DFT results

formula & symmetry & theory & remark & result \\
\hline
MgHgSi2P4 & I-4 & PET-MAD-S 1.6+D3(BJ) (machine-learned potential) & - & VRH shear modulus G 39.47 GPa; VRH Young's modulus 101.6 GPa; C$_{11}$ 119.5 GPa; C$_{12}$ 63.11 GPa; C$_{13}$ 62.67 GPa; C$_{33}$ 103.4 GPa \\
In$_{2}$Ga$_{5}$N$_{7}$ & R3m & MACE-MPA-0+D3(BJ) (machine-learned potential) & - & VRH shear modulus G 70.85 GPa; VRH Young's modulus 183.0 GPa; C$_{11}$ 274.8 GPa; C$_{12}$ 93.44 GPa; C$_{13}$ 66.62 GPa; C$_{33}$ 314.9 GPa \\
A15 Ta$_{3}$Au & Pm$\bar{3}$n & PET-OMAD-S (machine-learned potential) & - & VRH shear modulus G 67.88 GPa; VRH Young's modulus 182.5 GPa; C$_{11}$ 357.2 GPa; C$_{12}$ 113.6 GPa; C$_{44}$ 44.92 GPa; ν (Hill average) 0.344 \\
NbRhPtZn & I-4m2 & SevenNet-0 (machine-learned potential) & - & VRH shear modulus G 27.75 GPa; VRH Young's modulus 79.35 GPa; C$_{11}$ 202.8 GPa; C$_{12}$ 176.7 GPa; C$_{13}$ 172.7 GPa; C$_{33}$ 253.7 GPa \\
ZrInSn & Cmcm & SevenNet-0 (machine-learned potential) & - & VRH shear modulus G 12.53 GPa; VRH Young's modulus 35.62 GPa; ν (Hill average) 0.421; polycrystalline longitudinal elastic wave velocity v$_{l}$ 3.437 km s⁻¹; transverse wave speed c$_{T}$ in a polycrystalline solid 1.270 km s⁻¹; θ$_{D}$ from elastic constants 150.7 K \\
BeCu$_{2}$SiS$_{4}$ & I$\bar{4}$2m & PET-OMAD-S (machine-learned potential) & - & VRH shear modulus G 44.25 GPa; VRH Young's modulus 114.6 GPa; C$_{11}$ 127.6 GPa; C$_{12}$ 71.73 GPa; C$_{13}$ 75.75 GPa; C$_{33}$ 138.2 GPa \\
GaAl5As6 & C222 & DFT-PBEsol & - & VRH shear modulus G 39.89 GPa; VRH Young's modulus 101.0 GPa; ν (Hill average) 0.266; estimated Vickers hardness (empirical correlation) 6.023 GPa; polycrystalline longitudinal elastic wave velocity v$_{l}$ 5.621 km s⁻¹ \\
CaLiYIn & F$\bar{4}$3m & SevenNet-l3i5 (machine-learned potential) & - & VRH shear modulus G 14.57 GPa; VRH Young's modulus 38.78 GPa; C$_{11}$ 49.28 GPa; C$_{12}$ 32.76 GPa; C$_{44}$ 21.30 GPa; ν (Hill average) 0.331 \\
LaPdGa$_{2}$Si & I4mm & PET-MAD-S 1.6 (machine-learned potential) & - & VRH shear modulus G 42.73 GPa; VRH Young's modulus 109.6 GPa; C$_{11}$ 128.0 GPa; C$_{12}$ 50.64 GPa; C$_{13}$ 66.27 GPa; C$_{33}$ 137.1 GPa \\
KInO$_{2}$ & P6$_{3}$/mmc & MACE-MPA-0 (machine-learned potential) & - & VRH shear modulus G 42.25 GPa; VRH Young's modulus 107.9 GPa; C$_{11}$ 162.3 GPa; C$_{12}$ 63.52 GPa; C$_{13}$ 34.77 GPa; C$_{33}$ 140.5 GPa \\
CoPt$_{2}$Pd & P4/mmm & PET-OMat-S (machine-learned potential) & - & VRH shear modulus G 77.77 GPa; VRH Young's modulus 205.4 GPa; C$_{11}$ 347.8 GPa; C$_{12}$ 96.15 GPa; C$_{13}$ 144.8 GPa; C$_{33}$ 256.1 GPa \\
Cd$_{2}$Zn$_{2}$SSe$_{3}$ & P3m1 & Stillinger-Weber (force field) & - & VRH shear modulus G 33.60 GPa; VRH Young's modulus 85.77 GPa; C$_{11}$ 115.7 GPa; C$_{12}$ 42.87 GPa; C$_{13}$ 37.01 GPa; C$_{33}$ 110.7 GPa \\
IrWO$_{5}$ & Amm2 & MACE-MPA-0 (machine-learned potential) & - & VRH shear modulus G 54.46 GPa; VRH Young's modulus 146.7 GPa; ν (Hill average) 0.347; polycrystalline longitudinal elastic wave velocity v$_{l}$ 5.417 km s⁻¹; transverse wave speed c$_{T}$ in a polycrystalline solid 2.624 km s⁻¹; θ$_{D}$ from elastic constants 367.1 K \\
BaCu$_{2}$Bi$_{2}$ & P4/nmm & hybrid DFT (HSE06) & - & VRH shear modulus G 21.52 GPa; VRH Young's modulus 56.71 GPa; C$_{11}$ 74.28 GPa; C$_{12}$ 46.20 GPa; C$_{13}$ 38.72 GPa; C$_{33}$ 72.03 GPa \\
Hg$_{3}$ZnSTe$_{3}$ & R3m & DFT (LDA) & - & VRH shear modulus G 15.89 GPa; VRH Young's modulus 43.18 GPa; C$_{11}$ 76.38 GPa; C$_{12}$ 38.88 GPa; C$_{13}$ 35.63 GPa; C$_{33}$ 86.74 GPa \\
Ti$_{2}$NbMg & P4/mmm & PET-OMat-S (machine-learned potential) & - & VRH shear modulus G 24.68 GPa; VRH Young's modulus 66.06 GPa; C$_{11}$ 110.5 GPa; C$_{12}$ 76.99 GPa; C$_{13}$ 64.16 GPa; C$_{33}$ 60.10 GPa \\
Rb$_{5}$KO$_{2}$Te & P4/mmm & DFT-PBEsol & - & VRH shear modulus G 6.09 GPa; VRH Young's modulus 16.35 GPa; C$_{11}$ 29.48 GPa; C$_{12}$ 7.46 GPa; C$_{13}$ 14.31 GPa \\
ZrFe2Ga & Fm-3m & MACE-MPA-0 (machine-learned potential) & - & VRH shear modulus G 67.37 GPa; VRH Young's modulus 173.2 GPa; C$_{11}$ 191.2 GPa; C$_{12}$ 106.7 GPa; C$_{44}$ 92.07 GPa; ν (Hill average) 0.286 \\
VW$_{2}$S$_{4}$ & C2/m & MACE-MPA-0 (machine-learned potential) & - & VRH shear modulus G 71.42 GPa; VRH Young's modulus 174.9 GPa; highest Γ-point phonon frequency of the simulation cell 369.1 cm⁻¹; ν (Hill average) 0.224; polycrystalline longitudinal elastic wave velocity v$_{l}$ 4.968 km s⁻¹; transverse wave speed c$_{T}$ in a polycrystalline solid 2.961 km s⁻¹ \\
Ti$_{2}$Pt$_{2}$PbSi & R3m & PET-OMat-S (machine-learned potential) & - & VRH shear modulus G 55.04 GPa; VRH Young's modulus 145.7 GPa; C$_{11}$ 214.0 GPa; C$_{12}$ 102.5 GPa; C$_{13}$ 95.88 GPa; C$_{33}$ 223.8 GPa \\
Y$_{3}$Sc$_{2}$AlN$_{6}$ & P4/mmm & PET-MAD-S 1.6 (machine-learned potential) & - & VRH shear modulus G 135.4 GPa; VRH Young's modulus 317.9 GPa; C$_{11}$ 339.5 GPa; C$_{12}$ 68.32 GPa; C$_{13}$ 75.14 GPa; C$_{33}$ 347.0 GPa \\
Sr$_{2}$FeCuO$_{6}$ & R$\bar{3}$ & MACE-MPA-0 (machine-learned potential) & doubtful & VRH shear modulus G 60.90 GPa; VRH Young's modulus 156.0 GPa; C$_{11}$ 200.8 GPa; C$_{12}$ 78.76 GPa; C$_{13}$ 76.02 GPa; C$_{33}$ 204.5 GPa \\
RbCdIrBr6 & P312 & HISS & - & VRH shear modulus G 6.84 GPa; VRH Young's modulus 17.93 GPa; C$_{11}$ 35.98 GPa; C$_{12}$ 17.21 GPa; C$_{13}$ 9.21 GPa; C$_{33}$ 15.58 GPa \\
LiAg$_{2}$NbSe$_{2}$S$_{2}$ & P2 & DFT-PBEsol & - & VRH shear modulus G 9.74 GPa; VRH Young's modulus 25.08 GPa; highest Γ-point phonon frequency of the simulation cell 431.4 cm⁻¹; excess enthalpy over a mechanical mixture of P$\bar{4}$2m LiAg$_{2}$NbSe$_{4}$ and P$\bar{4}$2m LiAg$_{2}$NbS$_{4}$ -2.788 meV per atom; ν (Hill average) 0.288; polycrystalline longitudinal elastic wave velocity v$_{l}$ 2.826 km s⁻¹ \\